W(110) (clean surface), MoCl5 adsorbed on a full inhibitor layer of butyltrihydroxysilane (bound by Si(nBu)(OH)3 → SiC4H11O3* + ½ H2; 5.4 per nm²), less one molecule per cell,, 1.48 nm² cell by transition-state theory on optB88-vdW//r2SCAN+rVV10 (remark: not checked against measurements; each molecule is taken to wait as the bound ion; the adsorbed precursor is ionized, so this holds only at about one per cell; the reference layer relaxed to a lower form; with estimated vibrations) -> Arrhenius activation energy for molecular desorption (400 °C) 2.33 eV, base-10 logarithm of the rate constant for desorption of the intact molecule in s⁻¹ at 250 °C -5.7, base-10 logarithm of the rate constant for desorption of the intact molecule in s⁻¹ at 400 °C -0.6, base-10 logarithm of the rate constant for desorption of the intact molecule in s⁻¹ at 550 °C 2.5
ReO3Me adsorbed on α-cristobalite SiO2(101) with 4.9 single silanols per nm², coverage 0.61 per nm², intact by HSE06-D3//r2SCAN+rVV10 (remark: the same calculation in r2SCAN+rVV10 missed its lab check) -> energy of adsorption, negative when adsorption is favorable -0.77 eV
SiF3 on Mo(110) by RPBE//rev-vdW-DF2 (remark: the same calculation in rev-vdW-DF2 missed its lab check) -> ΔEf (vs. HF(g), SiH4(g), H2(g)) -4.06 eV
bare Ir(111) slab, Cl atom (in Cl3Si; bonded to Si; one of 2 alike) of reacted SiCl4 (split into Cl3Si (on Ir) and Cl (on Ir)), coverage 0.98 per nm² by r2SCAN+rVV10 (remark: other products may be lower) -> bond distance R(Cl–Si) 2.06 Å, height relative to the topmost heavy atom of the surface before adsorption 3.4 Å
initially bare Si(100), with buckled dimers (p(2×2)), after adsorbing 13.5 H per nm², 1.18 nm² cell by r2SCAN+rVV10 (remark: a rebuilt layer, which a real surface needn't reach) -> q_H from Bader charge analysis, averaged over added H with 1 Si in the first coordination shell -0.67 e, d_H-Si (avg.), added H bound to 1 Si 1.488 Å
a stack of α-In2Se3 (fourfold side up), α-In2Se3 (fourfold side down) and α-In2Se3 (fourfold side down) (bottom to top) in AcBbA BaAcB AbBcA stacking, sites lettered from the bottom, anions in capitals by optB86b-vdW (remark: not checked against measurements; rough, as the gap is nearly or fully closed) -> mean electrostatic potential at the atomic positions in layer 2 referenced to that in layer 1 (bottom layer counted first) 167.5 mV, mean electrostatic potential at the atomic positions in layer 3 referenced to that in layer 2 (bottom layer counted first) -774.7 mV
amorphous In-Ga-Zn oxide (In:Ga:Zn = 4:2:3), O atom (bonded to 2 In, 1 Ga and 1 Zn; 2.61 Å from the defect) at an O vacancy holding one H (charge -1; as H on metal; the missing O was bonded to 1 In, 1 Ga and 1 Zn; nearest metals Ga at 1.4 Å, In at 1.8 Å, Zn at 2.2 Å, In at 3.2 Å and Zn at 3.3 Å) by HSE06 on r2SCAN geometries (remark: such values missed their lab check; a learned potential made the glass; it may ionize in a larger cell; metals trap two of the electrons, and in HSE06 such forms are almost never as stable as charge +1) -> ¹⁷O quadrupole coupling constant (C_Q) 2.39 MHz
pristine monoclinic HfO2(-111), F atom (bonded to C; one of 5 alike) of intact adsorbed hexafluoroacetylacetone (enol), coverage 0.76 per nm² by r2SCAN ΔSCF on r2SCAN+rVV10 geometries (remark: its lab check passed, but had no case like this; at best metastable, as a reacted form is lower) -> binding energy Eb of the fluorine 1s level with respect to the vacuum level of the surface without adsorbates (calibrated to one measured line) 693.42 eV
amorphous 2:1:3 indium-gallium-zinc oxide, O atom (bonded to 1 In, 1 Ga and 1 Zn; 3.83 Å from the defect) at interstitial H (charge -1; as a hydroxyl; nearest metals Zn at 2.4 Å, Zn at 2.6 Å, In at 2.7 Å, In at 2.7 Å and Zn at 2.8 Å) by LAK on r2SCAN geometries (remark: such values missed their lab check; a learned potential made the glass; it may ionize in a larger cell; metals trap two of the electrons, and in HSE06 such forms are almost never as stable as charge +1; includes a lasting rearrangement of the glass) -> ¹⁷O quadrupole coupling constant (C_Q) 4.11 MHz
SiCl2 adsorbed on Si0.5Ge0.5(100)-(2×1), with one H on each dimer atom, coverage 0.82 per nm², reacted: its Si on 1 Ge and 1 Si, inserted into a surface bond, and in the surface 1 Ge-Si bond opened by rev-vdW-DF2//r2SCAN+rVV10 (remark: not checked against measurements; one random arrangement of the alloy; other products may be lower) -> reactive chemisorption energy, gas-phase reference (negative = exothermic) -1.87 eV
bixbyite In2O3 in Ia-3, interstitial O, charge -2 by r²SCAN -> Bader charge of one In atom 3.9 Å from the defect center 1.92 e
3C-carborundum, Cl_C, in its lowest form at each charge by HSE06 (remark: not checked against measurements) -> transition level ε(3+/2+) measured from the VBM 1.49 eV, d(ET − EV)/dp, +3/+2 level 1 meV/GPa, ∂(E_CBM − ε(+3/+2))/∂P -3 meV/GPa
SiCO glass without hydrogen (carbon content 9 at.%, represented by Si42C10O64), one NH3 molecule, at one cell's bottleneck, in a ring of 9 Si, 2 C and 7 O atoms, centred 1.71 Å from the nearest atom of the undisturbed glass, closest contact N to Si 1.90 Å by PBE0-D3(BJ) on r2SCAN+rVV10 geometries (remark: not checked against measurements; the glass is a bond-switching model; for the intact gas, which may also react with the glass) -> activation energy of permeability (peak of the lowest-barrier path across the glass, gas-phase reference) 0.33 eV, bottleneck energy of the easiest diffusion path through the glass, relative to the most stable site 1.66 eV
bare α-Al2O3(0001), ordered monolayer of the sulfonic acid C4H10O3S (R-SO3H → RSO3* + H*, R = butyl, H* on a surface anion), 5.11 molecules per nm², 1 per cell by optB88-vdW on rev-vdW-DF2 geometries (remark: this kind of calculation missed its lab check; such changes were mostly too negative) -> work function shift ΔΦ on coating (vacuum-level step, excluding band bending) -2.05 eV
β-gallium sesquioxide, Be_Ga, on the 4i site with 4 O neighbours at a mean 1.85 Å by r²SCAN -> number of unpaired spins in charge state +1 0.0, number of unpaired spins in charge state 0 1, number of unpaired spins in charge state -1 0.0
first transition state in the aqueous cleavage of the Si-B bond of SiH2(OH)-BH3⁻ (a cluster model of boron-doped silicon) by F⁻, 3 further explicit waters, etchant at 1 mol/L, direct path with no adduct; at this point: H transfer by B3LYP-D4/C-PCM (remark: continuum solvation is poor at so high a charge) -> Si–B distance to the leaving group 2.021 Å, absolute value of the imaginary frequency 575 cm⁻¹
the gas-phase dissociation HfCl4(py) → HfCl3(py) + Cl, py: pyridine by ωB97M-V//ωB97X-D3(BJ) (remark: not checked against measurements) -> bond strength (BDE, 0 K) 4.79 eV
isolated Cu atom adsorbed on Ta(110) covered by two pseudomorphic Nb overlayers by transition-state theory on RPBE with r2SCAN+rVV10's prefactor (remark: not checked against measurements; the added element's arrangement is assumed) -> surface-diffusion hop rate per path, lowest-barrier direction, 25 °C 1.1e+08 s⁻¹, surface-diffusion hop rate per path, lowest-barrier direction, 100 °C 7e+08 s⁻¹, surface-diffusion hop rate per path, lowest-barrier direction, 250 °C 5.8e+09 s⁻¹, surface-diffusion hop rate per path, lowest-barrier direction, 400 °C 1.9e+10 s⁻¹
Hf adatom on a freestanding 2H-MoSe2 monolayer by dielectric-dependent range-separated hybrid r2SCAN (remark: a charge is only barely stable; such values missed their lab check) -> transition level ε(2+/+) measured from the VBM 0.05 eV, transition level ε(2+/+) measured down from the CBM 2.39 eV, Fermi-level position of the +2/+1 charge-state transition, with the vacuum level as zero -5.94 eV
process e⁻ + W(CF3)Cl5 → WCl5⁻ + CF3 (DEA, gas phase) by PBE0-D3(BJ)//ωB97X-D3(BJ) (remark: not checked against measurements) -> thermodynamic threshold energy at 0 K -2.51 eV
amorphous Si3N4 with 4.3×10¹⁴ cm⁻² NH2 and 4.3×10¹⁴ cm⁻² NH, reaction N-H* + Ge2H6 → N-GeH2(GeH3)* + H2, 1.16 nm² cell by ωB97M-V//r2SCAN+rVV10 (remark: not checked against measurements; its edge-sharing tetrahedra may be unusually reactive; one patch of a glass that a learned potential made; the slab has a lower form) -> ΔE_rxn (separated reactants → adsorbed products) -0.20 eV, reaction energy including product desorption, relative to the separated reactants -0.06 eV, by-product desorption energy 0.14 eV
Si-doped wurtzite AlN with Si on 18.8% of cation sites and charge-compensating vacancies on 6.25% of cation sites, stress-free, one quasi-random Al36Si9N48 cell by r²SCAN -> static k value perpendicular to the c-axis at fixed strain 7.96, static k value along c at fixed strain 9.76
low-density amorphous InGaZnO4 (4.75 g/cm³), Zn atom (bonded to 4 O; 3.09 Å from the defect) at interstitial H (charge -1; as a hydroxyl; nearest metals Ga at 2.4 Å, In at 2.5 Å, Zn at 2.7 Å, In at 2.9 Å and In at 3.0 Å) by r²SCAN (remark: such values missed their lab check; a learned potential made the glass; metals trap two of the electrons, and in HSE06 such forms are almost never as stable as charge +1) -> ⁶⁷Zn NQCC (C_Q) 30.7 MHz, electric field gradient asymmetry parameter 0.04
reaction Nb(N(CH3)2)5(g) + 4 SiH3Cl(g) → NbSi2(s) + 5 CH3NCH2(g) + 2 SiCl2(g) + 17/2 H2(g) by CCSD(T) with measured sublimation enthalpies and rev-vdW-DF2's formation energy of the solid -> ΔHr at 298 K 6.19 eV